DFT results

trigonal Hf2Ni4ZnGa intermetallic (#164)
functional: PET-OMat-S (machine-learned potential)
volume per atom: 14.4 Å^3/atom